{"compound": "FrKCl2", "space_group": "R-3m", "method": "DFT-PBEsol", "lowest optical phonon at the zone centre (negative if imaginary) [cm⁻¹]": 60.44, "mean electronic relative permittivity": 2.551, "long-wavelength refractive index (mean over directions)": 1.597, "birefringence (extraordinary less ordinary index)": 0.006}
{"compound": "Bi4Se2S", "space_group": "R-3m, No. 166", "system": "1.5 GPa", "method": "BEEF-vdW", "density of states within about 0.2 eV of the Fermi level [states/eV per atom]": 0.129}
{"compound": "Zr2SnN", "space_group": "R3m, No. 160", "method": "DFT-r2SCAN", "resistivity from phonons at 300 K (in the basal plane) [μΩ cm]": 14.52, "resistivity from phonons at 300 K (along c) [μΩ cm]": 51.33, "electron-phonon coupling constant λ": 0.453, "electrons' mean free path at 300 K [nm]": 7.196}
{"compound": "Ag2CuAsS4", "space_group": "I-42m", "method": "DFT-PBEsol", "remark": "without LO-TO splitting", "highest zone-center phonon [cm-1]": 339}
{"compound": "Ag2BiGaTe4", "space_group": "I-4, No. 82", "method": "EV93", "electron effective mass [m_e]": 0.41}
{"compound": "TaCoCu4", "space_group": "F-43m, No. 216", "method": "DFT-PBEsol", "Poisson's ratio (Hill average)": 0.329, "longitudinal speed of sound in a polycrystal [km/s]": 5.280, "transverse speed of sound in a polycrystal [km/s]": 2.668, "elastic Debye temperature [K]": 388.4}
{"compound": "BaPtZn2Ge", "space_group": "I4mm", "method": "DFT-r2SCAN", "formation energy [eV/atom]": -0.59}
{"compound": "Ca3Ag2Al", "space_group": "Cmmm, No. 65", "method": "BEEF-vdW", "formation energy [eV/atom]": -0.28}
{"compound": "LiLa2NbO6", "space_group": "R3", "method": "DFT-PBEsol", "remark": "doubtful", "electron effective mass [m_e]": 2.09}
{"compound": "ZrIr2Zn", "space_group": "P4/mmm", "system": "-1.5% biaxial strain in the (110) plane", "method": "DFT-PBEsol", "density of states within about 0.2 eV of the Fermi level [states/eV per atom]": 0.216, "mean Fermi velocity [10⁵ m/s]": 5.674, "energy relative to the unstrained cell [meV/atom]": 9.349, "mean in-plane stress, positive in tension [GPa]": -6.519}
{"compound": "In2AlP2Sb", "space_group": "P-3m1, No. 164", "method": "DFT-PBEsol", "formation energy [eV/atom]": -0.10}
{"compound": "SrAg2Al2", "space_group": "I4/mmm, No. 139", "method": "DFT-PBEsol", "formation energy [eV/atom]": -0.25}
{"compound": "V3S3SeTe2", "space_group": "Cm", "method": "HISS", "remark": "doubtful: the cells may be in different spin or electronic states, so their differences needn't come from the stated change", "largest spin moment on one atom [μB]": 1.372}
{"compound": "TaB4", "space_group": "P63/mmc", "method": "DFT-HSE06", "bulk modulus [GPa]": 274}
{"compound": "InGa2P2As", "space_group": "I-4m2, No. 119", "method": "DFT (LDA)", "hole mass (harmonic mean over directions) [m_e]": 0.111}
{"compound": "Mg2ScZn", "space_group": "P4mm", "method": "SCAN+rVV10", "remark": "doubtful", "mean Fermi velocity [10⁵ m/s]": 4.154}
{"compound": "Sn5Si2C", "space_group": "P3m1, No. 156", "system": "4 GPa", "method": "DFT-PBEsol", "volume [Å³/atom]": 24.2}
{"compound": "Li3SbSe4", "space_group": "I-42m, No. 121", "method": "DFT-PBEsol", "static dielectric constant": 8.3}
{"compound": "Rb2CdCl2Br2", "space_group": "I4/mmm", "method": "r2SCAN+D3(BJ)-ATM", "electron effective mass [m_e]": 0.46}
{"compound": "Rb2ZrF4Cl2", "space_group": "C2/m, No. 12", "method": "DFT-PBEsol", "bulk modulus [GPa]": 16}
{"compound": "pyrochlore lutetium dititanate", "system": "-1% [001] uniaxial strain", "method": "rev-vdW-DF2", "theoretical band gap [eV]": 2.59}
{"compound": "PF3 (phosphorus(III) fluoride)", "space_group": "Ama2, No. 40", "system": "1 GPa", "method": "PBEsol+D3(BJ)", "lowest optical phonon at the zone centre (negative if imaginary) [cm⁻¹]": 87.81}
{"compound": "TaZrC2", "space_group": "Pmmn, No. 59", "method": "MACE-MPA-0 (machine-learned potential)", "volume [Å³/atom]": 12.0}
{"compound": "CdZn4S3Te2", "space_group": "R3m", "method": "HSE12s", "theoretical band gap [eV]": 1.33}
{"compound": "SnSiGe3O9", "space_group": "C2, No. 5", "method": "HISS", "highest zone-centre vibration of the computed cell [cm⁻¹]": 1018}
{"compound": "TiSiC2", "space_group": "R3m, No. 160", "system": "biaxially strained by +2% in the (0001) plane", "method": "SCAN+rVV10", "theoretical band gap [eV]": 1.31}
{"compound": "V3W5", "space_group": "Im-3m", "method": "DFT-PBEsol", "volume [Å³/atom]": 14.6}
{"compound": "InBiO4", "space_group": "Cmmm, No. 65", "system": "biaxially strained by +1.5% in the (001) plane", "method": "HISS", "volume [Å³/atom]": 13.1}
{"compound": "Ca2InSn", "space_group": "P4/mmm, No. 123", "method": "PET-OMat-S (machine-learned potential)", "formation energy [eV/atom]": -0.56}
{"compound": "Ta7Mo", "space_group": "Cmmm, No. 65", "method": "DFT-HSE06", "volume [Å³/atom]": 17.7}
{"compound": "NaAg2InCl6", "space_group": "R3, No. 146", "system": "biaxially strained by -1.5% in the (0001) plane", "method": "N12", "mean electronic relative permittivity": 3.428, "long-wavelength refractive index (mean over directions)": 1.851}
{"compound": "BaGa2Ge2", "space_group": "I4/mmm, No. 139", "system": "same cell size and shape as BaSn2Ge2", "method": "DFT-r2SCAN", "density of states within about 0.2 eV of the Fermi level [states/eV per atom]": 0.597, "Drude plasma energy (mean over directions) [eV]": 4.855, "Drude plasma energy (in the basal plane) [eV]": 5.597, "Drude plasma energy (along c) [eV]": 2.840, "resistivity times mean free path, ρλ (mean over directions) [10⁻¹⁶ Ω m²]": 14.92, "resistivity times mean free path, ρλ (in the basal plane) [10⁻¹⁶ Ω m²]": 12.16}